{"compound": "SrCu2O2", "space_group": "I41/amd, tetragonal", "system": "+1% biaxial strain in the (001) plane", "method": "GGA-PBE", "strain energy per atom [meV per atom]": 0.312, "direction-averaged in-plane stress σip (positive for tension) [GPa]": 0.788}
{"compound": "cesium thallium trichloride", "space_group": "Fm-3m, cubic", "system": "-1% uniaxial strain along [110]", "method": "r²SCAN", "strain energy per atom [meV per atom]": 0.169, "tension-positive uniaxial stress [GPa]": -0.123}
{"compound": "half-Heusler ScNiBi", "space_group": "F-43m", "system": "-2.4% biaxial strain in the (001) plane", "method": "LDA", "strain energy per atom [meV per atom]": 16.68, "direction-averaged in-plane stress σip (positive for tension) [GPa]": -6.098}
{"compound": "Sn9Si3O16", "space_group": "C222, orthorhombic", "system": "-3% biaxial strain in the (001) plane", "method": "PET-MAD-S 1.6 (machine-learned potential)", "strain energy per atom [meV per atom]": 16.01, "direction-averaged in-plane stress σip (positive for tension) [GPa]": -6.405}
{"compound": "CdZnS2", "space_group": "P3m1, trigonal", "system": "+3% biaxial strain in the (0001) plane, other dimensions held", "method": "PET-OMat-S (machine-learned potential)", "strain energy per atom [meV per atom]": 16.01, "direction-averaged in-plane stress σip (positive for tension) [GPa]": 3.462}
{"compound": "Sn3PbSe2Te2", "space_group": "I4/mmm", "system": "-3% biaxial strain in the (001) plane", "method": "MACE-MPA-0 (machine-learned potential)", "strain energy per atom [meV per atom]": 20.93, "direction-averaged in-plane stress σip (positive for tension) [GPa]": -3.937}
{"compound": "zinc-blende cadmium sulfide", "space_group": "F-43m, cubic", "system": "+3% biaxial strain in the (111) plane, other dimensions held", "method": "SevenNet-l3i5 (machine-learned potential)", "strain energy per atom [meV per atom]": 17.05, "direction-averaged in-plane stress σip (positive for tension) [GPa]": 3.284}
{"compound": "HfTi3O8", "space_group": "Cmmm, orthorhombic", "system": "-3% biaxial strain in the (100) plane", "method": "SevenNet-l3i5+D3(BJ) (machine-learned potential)", "strain energy per atom [meV per atom]": 36.64, "direction-averaged in-plane stress σip (positive for tension) [GPa]": -18.51}
{"compound": "CoAg3", "space_group": "Pmm2, orthorhombic", "system": "+1.5% uniaxial strain along [100]", "method": "EAM (force field)", "strain energy per atom [meV per atom]": 1.312, "tension-positive uniaxial stress [GPa]": 1.724}
{"compound": "Ti3NbB4", "space_group": "Pm", "system": "-3.6% biaxial strain in the (010) plane, other dimensions held", "method": "MACE-MPA-0 (machine-learned potential)", "strain energy per atom [meV per atom]": 51.66, "direction-averaged in-plane stress σip (positive for tension) [GPa]": -23.30}
{"compound": "Zr3Si5C8", "space_group": "P-4, tetragonal", "system": "+1% biaxial strain in the (100) plane", "method": "LDA", "strain energy per atom [meV per atom]": 1.580, "direction-averaged in-plane stress σip (positive for tension) [GPa]": 2.232}
{"compound": "Co2Au3In3", "space_group": "P3m1, trigonal", "system": "+3% uniaxial strain along [0001], other dimensions held", "method": "rVV10", "remark": "doubtful", "strain energy per atom [meV per atom]": 4.224}
{"compound": "W2MoO9", "space_group": "Cmmm, orthorhombic", "system": "+1.6% uniaxial strain along [001]", "method": "PET-MAD-S 1.6 (machine-learned potential)", "strain energy per atom [meV per atom]": 5.756, "tension-positive uniaxial stress [GPa]": 7.642}
{"compound": "CoNi3Si8", "space_group": "Pm-3m, cubic", "system": "+6.75% shear strain between [001] and [110]", "method": "GGA-PBE", "strain energy per atom [meV per atom]": 18.49, "shear component of the stress tensor [GPa]": 6.726}
{"compound": "Y2CoGa8", "space_group": "P4/mmm", "system": "+0.8% biaxial strain in the (110) plane", "method": "MACE-MPA-0 (machine-learned potential)", "strain energy per atom [meV per atom]": 1.109, "direction-averaged in-plane stress σip (positive for tension) [GPa]": 1.198}
{"compound": "rutile tin dioxide", "system": "-2.4% biaxial strain in the (110) plane", "method": "PET-MAD-S 1.6 (machine-learned potential)", "strain energy per atom [meV per atom]": 25.48, "direction-averaged in-plane stress σip (positive for tension) [GPa]": -14.76}